ZnPt3V2 (P4/mmm), +1.5% uniaxial strain parallel to [001]; r2SCAN; lowest optical phonon at the zone centre (negative if imaginary) 62.25 cm⁻¹
GaZn2Lu3 (P4/mmm); r2SCAN; density of states within about 0.2 eV of the Fermi level 0.624 states/eV per atom; Drude plasma energy (mean over directions) 4.310 eV; Drude plasma energy (in the basal plane) 4.381 eV; Drude plasma energy (along c) 4.164 eV; resistivity times mean free path, ρλ (mean over directions) 13.96 10⁻¹⁶ Ω m²; resistivity times mean free path, ρλ (in the basal plane) 13.29 10⁻¹⁶ Ω m²